Calculated properties

[PBEsol+DMFT] VPd3 in Pm-3m, Mo substituting for V, 25% Mo: maximum long-time d-shell magnetic moment in the paramagnetic phase = 2.038 Bohr magnetons, instantaneous d-shell moment (maximum over sites) = 2.581 Bohr magnetons
[PBE0] Cs2 Mg1 Pb1 in Cmcm, orthorhombic: calculated maximum gap around the Fermi energy = 1.128 eV, calculated highest occupied to lowest unoccupied eigenvalue gap = 1.128 eV
[DFT-PBEsol] Sc4Ru2ZnGa in R-3m: formation enthalpy = -0.53 eV per atom
[DFT-HSE06] Ir3 Ti4 V1 in I4/mmm, tetragonal, (100) surface, 6.5 Å film: mean density of states in a window of roughly ±0.2 eV centred on EF = 0.317 states/eV per atom, spin polarization P close to the Fermi level = 30.13 %, largest local magnetic moment (spin contribution) = 2.707 Bohr magnetons
[SG4] B4 Y1 in P4/mbm, tetragonal, zirconium replacing yttrium, 1 in 8: mean density of states in a window of roughly ±0.4 eV centred on EF = 0.117 states/eV per atom
[DFT-PBEsol] Al1 Cu4 Sc5, (101)-cut slab, about 13 Å thick ({510} on the underlying cubic axes), with Pd for the outermost Cu: average nearest-neighbor distance = 2.713 Å, out-of-plane distance between the outermost atoms = 11.73 Å, shortest interatomic distance between a substituted site and the remainder of the film = 2.637 Å
[DFT-PBEsol] Al6 Co2 Ni3 Ru1 in P2/m, monoclinic, (100) surface, 6.0 Å film: total magnetic moment per atom = 0.00 Bohr magnetons per atom
[DFT-r2SCAN] Ba3 O9 Sc2 Zr1 in P-3m1, trigonal: formation enthalpy = -3.23 eV per atom
[rVV10] S3 Se2 Te1 Zr3 in P3m1, trigonal: formation enthalpy = -1.42 eV per atom
[mBJ] B2 N1 P1 in P-4m2, tetragonal, silicon replacing nitrogen, 1 in 16: calculated maximum gap around the Fermi energy = 1.994 eV, calculated highest occupied to lowest unoccupied eigenvalue gap = 0.000 eV
[DFT-PBEsol] B2 VRu, iron replacing vanadium, 25% Fe: mean density of states in a window of roughly ±0.4 eV centred on EF = 1.282 states/eV per atom, spin polarization P close to the Fermi level = -19.45 %, net magnetic moment of the simulation cell (spin only) = 2.693 Bohr magnetons, largest local magnetic moment (spin contribution) = 2.566 Bohr magnetons
[DFT-PBEsol] Ba1 F6 Sn1 V1 in P1, triclinic, neutral vacancy on the fluorine sublattice (site 6 of 6), 27-atom cell: average outward movement of the atoms coordinating the defect site = -0.108 Å, largest displacement magnitude among host-lattice atoms = 0.737 Å
[DFT-HSE06] As1 In4 N3 in P3m1, trigonal, (11-20) surface, 7.3 Å film: calculated lowest direct bandgap = 0.709 eV
[r2SCAN+rVV10+SOC] Al1 Ba4 Zn1 in P4/mmm, tetragonal: mean density of states in a window of roughly ±0.4 eV centred on EF = 0.877 states/eV per atom
[r2SCAN+SOC] Pb1 Se2 Sn1 in P-1, triclinic, neutral vacancy on the lead sublattice, 32-atom cell: calculated highest occupied to lowest unoccupied eigenvalue gap = 0.000 eV
[SOGGA] Al2 Ga2 Yb1 in I4/mmm, tetragonal, neutral interstitial nitrogen atom, 25-atom cell, from the pure elements (remark: doubtful: it includes the strain energy of another functional's geometry): energy of formation = -0.31 eV
[DFT-r2SCAN] Ag4Zn2SnSiO8 in P1: cell volume per atom = 13.9 Å^3/atom
[DFT-r2SCAN] N2 Sc2 Zr1 in R-3m, rhombohedral, (11-20) surface, 8.0 Å film: mean density of states in a window of roughly ±0.2 eV centred on EF = 0.699 states/eV per atom
[DFT-HSE06] Ge1 W1 Zr1 in Pnma, orthorhombic, (100) surface, 14.0 Å film: calculated band gap Eg = 0.00 eV
[DFT-r2SCAN] Au1 Pt1 Ti6 in Pm-3, cubic: unit-cell parameter a = 5.053 Å
[B1WC] F1 Li1 O4 Si1 Sr2 in P21/m, monoclinic, platinum replacing lithium, 1 in 4: calculated maximum gap around the Fermi energy = 2.472 eV, calculated highest occupied to lowest unoccupied eigenvalue gap = 2.472 eV, net magnetic moment of the simulation cell (spin only) = 1 Bohr magnetons, largest local magnetic moment (spin contribution) = 0.679 Bohr magnetons
[DFT-PBEsol] Zn2Ga in I4/mmm, In substituting for Ga, 1 in 9: mean density of states in a window of roughly ±0.4 eV centred on EF = 0.271 states/eV per atom
[DFT-r2SCAN] Ca1 Cu2 Ge2 Sc1 in P-3m1, trigonal, neutral copper-on-scandium antisite defect, 24-atom cell, from the pure elements: energy of formation = 2.93 eV
[r2SCAN+rVV10] pyrite-type PbO2, (001) surface, 10.8 Å film: surface formation energy = 1.34 J/m^2
[DFT (LDA)] portlandite CaH2O2, neutral vacancy on the hydrogen sublattice, 45-atom cell: net magnetic moment of the simulation cell (spin only) = 1 Bohr magnetons, largest local magnetic moment (spin contribution) = 0.868 Bohr magnetons
[DFT (LDA)] Al4 Mn3 O12 Y1 in Im-3, cubic (remark: not the ground state; doubtful: it includes the strain energy of another functional's geometry): formation enthalpy = -2.94 eV per atom
[DFT-HSE06] ZrGe5N8 in I-4: calculated maximum gap around the Fermi energy = 2.776 eV, calculated highest occupied to lowest unoccupied eigenvalue gap = 2.776 eV
[DFT-PBEsol] Pt1 Se1 Te1 in P3m1, trigonal, (11-20) surface, 3.9 Å film: ionisation energy = 4.19 eV
[DFT (LDA)] S1 Ti1 in P63/mmc, hexagonal: mean density of states in a window of roughly ±0.4 eV centred on EF = 0.554 states/eV per atom
[DFT-HSE06] IrRh2Al3 in P4/mmm, (110) surface, 8.4 Å film (remark: doubtful: it includes the strain energy of another functional's geometry): surface formation energy = 2.15 J/m^2
[DFT-HSE06] La2MoO6 in I41/acd, Pt substituting for Mo, 1 in 4 (remark: doubtful: it includes the strain energy of another functional's geometry): ΔE_sub = 10.06 eV
[r2SCAN+D3(BJ)-ATM] Al7 Ga1 N8 in Amm2, orthorhombic, neutral vacancy on the aluminum sublattice (site 1 of 5), 48-atom cell, from the pure elements: energy of formation = 8.76 eV